Calculated properties

According to HSE06, Cs2O8PdS2 (space group P-1, triclinic) has a calculated least direct gap of 3.82 eV and a calculated band gap with spin-orbit coupling of 3.78 eV.
According to HSE06, Al2CoLa3O9 (space group P-3m1, trigonal) has a calculated least direct gap of 4.40 eV and a calculated band gap with spin-orbit coupling of 4.37 eV.
At the HSE06 level, Ge2LiO6Sc (space group P21/c, monoclinic) shows a calculated least direct gap of 5.70 eV and a calculated band gap with spin-orbit coupling of 5.70 eV.
At the HSE06 level, Se4Sn5 (space group P21/c, monoclinic) shows a calculated least direct gap of 0.77 eV, a calculated band gap with spin-orbit coupling of 0.35 eV and a calculated least direct gap with spin-orbit coupling of 0.76 eV.
At the HSE06 level, Cl4NaSc (space group Pbcn, orthorhombic) shows a calculated least direct gap of 5.38 eV and a calculated band gap with spin-orbit coupling of 5.31 eV.
At the HSE06 level, Ba9Nb2O(CN2)N8 (space group P-1) shows a calculated least direct gap of 2.79 eV and a calculated band gap with spin-orbit coupling of 2.74 eV.
At the HSE06 level, CoO8RbS2 (space group P-1, triclinic) shows a calculated least direct gap of 2.73 eV.
According to HSE06, BEuO12S3 (space group C2/c, monoclinic) has a calculated least direct gap of 2.74 eV.